optB88-vdW//rev-vdW-DF2 gives the H-transfer step from adsorbed CH₂CH to the Mo(110) surface, CH₂CH* → C₂H₂* + H* (remark: the same calculation in rev-vdW-DF2 missed its lab check; the saddle is mainly another motion than the bond's breaking) an activation barrier from the adsorbed reactant of 0.06 eV.

RPBE//rev-vdW-DF2 predicts that the reaction Ru(dmbd)(CO)3* → Ru(CO)3* + dmbd* on Ru(10-15) (dmbd: 2,3-dimethylbutadiene) (remark: the path may rise further; it probably has a faster way to split; only an estimate, as no saddle converged) has an activation barrier from the adsorbed reactant of 1.00 eV and an energy of the transition state relative to the gas-phase reactant of -0.38 eV.